r²SCAN+rVV10 gives triclinic C24H23NO5S [P1] an electron mass (along c) of 2.3 m_e.
r²SCAN+rVV10 predicts that orthorhombic SrCaMnTe3 [Cmcm] has an electron mass (along a) of 0.39 m_e, an electron mass (along b) of 0.73 m_e and an electron mass (along c) of 0.80 m_e.
r²SCAN+rVV10 predicts that C14H13NO5 [P-1] has an electron mass (at 12° from [1−10]) of 6.5 m_e, an electron mass (at 22° from [11−1]) of 31 m_e and an electron mass (at 18° from [111]) of 37 m_e.
r2SCAN gives monoclinic K2Rh2GeO6 [C2/m] an electron mass (at 14° from a) of 2.2 m_e, an electron mass (along b) of 4.1 m_e and an electron mass (at 14° from the normal to the ab plane) of 5.4 m_e.
r²SCAN+rVV10 predicts that monoclinic C17H16ClNO [P21] has an electron mass (along b) of 2.0 m_e and an electron mass (along a) of 10 m_e.
r2SCAN gives monoclinic Ba2RuO2Se2 [C2/m] an electron mass (along b) of 0.51 m_e, an electron mass (at 13° from the normal to the ab plane) of 3.4 m_e and an electron mass (at 13° from a) of 6.2 m_e.
r²SCAN+rVV10 predicts that orthorhombic K5AuO2Br2 [Pbam] has an electron mass (along c) of 0.72 m_e, an electron mass (along b) of 0.74 m_e and an electron mass (along a) of 1.3 m_e.
r2SCAN predicts that monoclinic Tl2MoO4 (thallium molybdate) [C2] has an electron mass (at 15° from the normal to the bc plane) of 1.4 m_e, an electron mass (at 15° from c) of 3.8 m_e and an electron mass (along b) of 6.4 m_e.
r2SCAN gives monoclinic NaCuMgSe2 [P2/c] an electron mass (along b) of 0.33 m_e, an electron mass (at 3° from the normal to the bc plane) of 0.35 m_e and an electron mass (at 3° from c) of 0.42 m_e.
r2SCAN predicts that K2InPu3O12 [C2] has an electron mass (at 20° from the normal to the ab plane) of 3.0 m_e, an electron mass (along b) of 5.9 m_e and an electron mass (at 20° from a) of 7.1 m_e.
r2SCAN predicts that orthorhombic W2O3(PO4)2 [Pnnm] has an electron mass (along c) of 1.5 m_e, an electron mass (along a) of 10 m_e and an electron mass (along b) of 16 m_e.
r²SCAN+rVV10 predicts that LaGaPo2 [R-3m] has an electron mass (in the ab plane) of 0.41 m_e and an electron mass (along c) of 0.92 m_e.
r2SCAN gives rhombohedral ordered Sr3.5Ca0.5PtO6 [R32] an electron mass (in the ab plane) of 4.1 m_e and an electron mass (along c) of 3.4 m_e.
r2SCAN gives monoclinic MgNb2O6 (magnesium niobate) [C2/m] an electron mass (along b) of 0.97 m_e, an electron mass (at 9° from the normal to the bc plane) of 2.8 m_e and an electron mass (at 9° from c) of 7.6 m_e.
r²SCAN+U predicts that rhombohedral Fe2ScTiO6 [R3] has an electron mass (in the ab plane) of 14 m_e and an electron mass (along c) of 4.8 m_e.
r²SCAN+rVV10 gives C6H8N4O6S2 [C2/c] an electron mass (at 7° from the normal to the ab plane) of 7.0 m_e, an electron mass (along b) of 7.1 m_e and an electron mass (at 7° from a) of 14 m_e.
r²SCAN+rVV10 gives monoclinic TaC10N2H10Cl4 [C2/m] an electron mass (at 28° from [101]) of 6.4 m_e and an electron mass (along b) of 9.8 m_e.
r²SCAN+rVV10 gives triclinic C24H24CoN6O4 [P-1] an electron mass (at 7° from b) of 11 m_e and an electron mass (at 6° from a) of 18 m_e.
r²SCAN+rVV10 predicts that Cs3NaAu2P2 [Pm] has an electron mass (along b) of 0.34 m_e, an electron mass (along [10−1]) of 0.62 m_e and an electron mass (along [101]) of 0.77 m_e.
r²SCAN+rVV10 predicts that monoclinic KSr2LaTe4 [P2/m] has an electron mass (along b) of 0.33 m_e, an electron mass (along [101]) of 0.34 m_e and an electron mass (along [10−1]) of 4.1 m_e.
r²SCAN+U predicts that orthorhombic BaFeF4 [Cmc21] has an electron mass (along a) of 0.97 m_e, an electron mass (along c) of 1.0 m_e and an electron mass (along b) of 1.1 m_e.
r2SCAN gives tetragonal NaAgGaF6 [P42nm] an electron mass (in the ab plane) of 13 m_e.
r²SCAN+rVV10 predicts that monoclinic NaNbOCl4 [C2] has an electron mass (at 3° from c) of 0.72 m_e, an electron mass (along b) of 11 m_e and an electron mass (at 3° from the normal to the bc plane) of 26 m_e.
r²SCAN+U gives SrMnO3 [C2/m] an electron mass (at 7° from the normal to the ab plane) of 1.5 m_e, an electron mass (at 7° from a) of 6.0 m_e and an electron mass (along b) of 8.0 m_e.